When Cd(OH)Cl (R3m) (gap: HSE06, wavelength: 589, thickness: 500) is calculated with r2SCAN+rVV10 with independent particles and HSE06's gap, where absorption reaches 1 per μm (remark: by direct transitions alone, 0.58 eV above the indirect gap), the photon energy at which absorption reaches 1 per μm is 4.60 eV.
We ran the study of a defect in DD-RSH-CAM (with r2SCAN's lattice and size correction) on a fluorine vacancy defect (VF) in NH4Cd2F5 (Pnma) and found that its defect's donor level by DD-RSH-CAM, below the conduction-band bottom is 1.38 eV, its defect's acceptor level by DD-RSH-CAM, above the valence-band top is 8.03 eV and its defect's deepest level by DD-RSH-CAM, from the nearer band edge is 1.38 eV.
We ran DFT-HSE06 on LiZn2AlO4 (Pmn21) and found that its volume is 11.0 Å³/atom.
When ThCoNiGa2 (P4/nmm) is calculated with DFT (LDA), the net magnetic moment is 0.00 μB/atom.
When a substitutional lithium impurity at the magnesium site (LiMg) in Mg3HgS4 (P-43m) is calculated with r2SCAN, against HSE06's band edges, the defect's donor level, below the conduction-band bottom is 2.10 eV, the defect's deepest level, from the nearer band edge is 0.88 eV and the dopant acceptor level above the valence-band top is 0.88 eV.
We ran DFT-r2SCAN on orthorhombic Sr2Ge (Pnma) and found that its density is 4.07 g/cm³, its energy above competing phases is -59 meV/atom and its cohesive energy is 3.14 eV/atom.
We ran DFT-r2SCAN on VW8 (I4/mmm) and found that its bulk modulus is 307 GPa.
We ran DFT-r2SCAN on Rh (Amm2) and found that its net magnetic moment is 0.00 μB/atom.
When a CuMg4O5(10-2) slab (C2/m) is calculated with r2SCAN+U, the ionization energy is 5.05 eV.
When CsRh4Pd4Zn2As4 (P4/mmm) is calculated with optB86b-vdW, the density is 8.57 g/cm³, the energy above competing phases is 48 meV/atom and the states at Fermi level is 0.42 per eV per atom.
We ran DFT-r2SCAN on Li2Pd2B (P4/mbm) and found that its formation energy is -0.39 eV/atom.
When In4GaAs5 (R3m) is calculated with r2SCAN+rVV10, the volume is 27.0 Å³/atom.